Calculated properties

| compound | symmetry | system | method | calculated band gap [eV] |
|---|---|---|---|---|
| Ge3HfF10 | Pmmm | keeping the Sn3HfF10 lattice | AM05 | 2.4 |